LDA run on W3Co in Pm-3n finished: DOS near EF (about ±0.2 eV) = 1.308 states/eV per atom, electron spin polarization in an energy window around EF = -17.26 %, max. atomic spin moment ms = 0.670 Bohr magnetons
r²SCAN run on La2Ag2O5 in C2/m, at 8 GPa finished: DOS near EF (about ±0.2 eV) = 0.261 states/eV per atom
HSE12 run on Zr2Ru in P-3m1, on the lattice of Ta2Ru finished: DOS near EF (about ±0.2 eV) = 0.815 states/eV per atom
r2SCAN+SOC run on Ti4Ru in I4/m, on the lattice of Zr4Ru finished: DOS near EF (about ±0.2 eV) = 1.535 states/eV per atom
PBEsol+SOC run on Ni4Au in R-3m, at 8 GPa finished: DOS near EF (about ±0.2 eV) = 1.520 states/eV per atom, max. atomic spin moment ms = 0.644 Bohr magnetons, maximum on-site orbital magnetic moment (absolute value) = 0.056 Bohr magnetons
r2SCAN+rVV10 run on Co4PtNi in P6/mmm, at 9 GPa finished: DOS near EF (about ±0.2 eV) = 0.740 states/eV per atom, electron spin polarization in an energy window around EF = -65.87 %, max. atomic spin moment ms = 2.057 Bohr magnetons
HISS+SOC run on MgTi3N in Pm-3m finished: DOS near EF (about ±0.2 eV) = 0.485 states/eV per atom
r²SCAN run on CdRhPdZn in F-43m, on the lattice of MgRhPdZn finished: DOS near EF (about ±0.2 eV) = 0.193 states/eV per atom, mean Fermi velocity ⟨vF⟩ = 8.948 10⁵ m/s
PBEsol run on α-Ti in P63/mmc finished: DOS near EF (about ±0.2 eV) = 1.129 states/eV per atom, mean Fermi velocity ⟨vF⟩ = 2.692 10⁵ m/s
HSE06 run on Ta3ZrW2 in P4/mmm, +3% uniaxial strain along [001] finished: DOS near EF (about ±0.2 eV) = 0.775 states/eV per atom, elastic strain energy = 8.767 meV per atom, uniaxial stress (+ tensile, − compressive) = 5.190 GPa
LDA run on MgTaIr2 in P4/mmm finished: DOS near EF (about ±0.2 eV) = 0.574 states/eV per atom, mean Fermi velocity ⟨vF⟩ = 5.871 10⁵ m/s
LDA run on V2Cu in Fmmm finished: DOS near EF (about ±0.2 eV) = 0.811 states/eV per atom, mean Fermi velocity ⟨vF⟩ = 3.371 10⁵ m/s
HSE06 run on InAl3N3Sb in Pm, on the lattice of InAl3N3As finished: DOS near EF (about ±0.2 eV) = 0.101 states/eV per atom
r²SCAN run on CaLaTeSe in R3m finished: DOS near EF (about ±0.2 eV) = 0.460 states/eV per atom, mean Fermi velocity ⟨vF⟩ = 4.935 10⁵ m/s, directionally averaged bare plasma frequency = 3.425 eV, ωp (basal plane) = 3.628 eV, c-axis Drude plasma frequency = 2.977 eV, (ρλ)_avg over directions = 22.76 10⁻¹⁶ Ω m²
PBEsol run on Ta3Pd in Pm-3n finished: DOS near EF (about ±0.2 eV) = 1.054 states/eV per atom, shear modulus (VRH average) = 94.93 GPa, Hill-averaged Young's modulus = 249.4 GPa, C11 = 432.7 GPa, C12 = 118.8 GPa, C44 = 66.98 GPa
MN15-L run on Sc2AsS in P6_3/mmc finished: DOS near EF (about ±0.2 eV) = 0.424 states/eV per atom